layered LiVO$_{2}$
functional: RPBE
remark: in its own antiferromagnetic order
magnetization M: 0.0 μ_B/atom